{"compound": "reaction Ru(Cp)* + O* → Ru* + cyclo[CH(O)CHCHCHCH]* on Ru(0001)", "method": "harmonic transition-state theory on r2SCAN+rVV10//rev-vdW-DF2", "remark": "the same calculation in rev-vdW-DF2 missed its lab check on barriers; the saddle is only one stage's, and another may be higher; DFT didn't follow the whole path", "log10 of the forward rate constant in s⁻¹ (200 °C, per site at unit coverages)": -15.3, "log10 of the forward rate constant in s⁻¹ (300 °C, per site at unit coverages)": -10.7, "log10 of the forward rate constant in s⁻¹ (400 °C, per site at unit coverages)": -7.5, "log10 of the backward rate constant in s⁻¹ (300 °C, per site at unit coverages)": 4.3}
{"compound": "surface reaction MoOCl4* + Zn* ⟶ MoOCl3* + ZnCl* on the Mo(110) slab", "method": "harmonic transition-state theory on r2SCAN+rVV10//rev-vdW-DF2", "remark": "the same calculation in rev-vdW-DF2 missed its lab check on barriers; only an estimate, as no saddle converged", "log10 of the forward rate constant in s⁻¹ (200 °C, per site at unit coverages)": 11.7, "log10 of the forward rate constant in s⁻¹ (300 °C, per site at unit coverages)": 11.8, "log10 of the forward rate constant in s⁻¹ (400 °C, per site at unit coverages)": 11.9, "log10 of the backward rate constant in s⁻¹ (300 °C, per site at unit coverages)": 7.6}
{"compound": "reaction Rh(hfac)* + O* → Rh* + CF3C(O)2CHC(CF3)O* on Rh(211)", "system": "hfac: hexafluoroacetylacetonate", "method": "harmonic transition-state theory on RPBE//rev-vdW-DF2", "log10 of the forward rate constant in s⁻¹ (200 °C, per site at unit coverages)": -7.6, "log10 of the forward rate constant in s⁻¹ (300 °C, per site at unit coverages)": -4.0, "log10 of the forward rate constant in s⁻¹ (400 °C, per site at unit coverages)": -1.5, "log10 of the backward rate constant in s⁻¹ (300 °C, per site at unit coverages)": 10.7}